Computed values

[PBEsol] Mg2AuSn2 (P-4m2): density = 6.63 g/cm³, states at Fermi level = 0.45 per eV per atom
[r2SCAN+rVV10] ThBi₂B₂O₈ (R3̄m): magnetic moment = 0.00 μB per atom
[HSE06] tetragonal strontium magnesium tungstate: formation energy = -2.80 eV per atom
[HSE06] Sr₂GeS₄ (P2₁): calculated least direct gap = 3.62 eV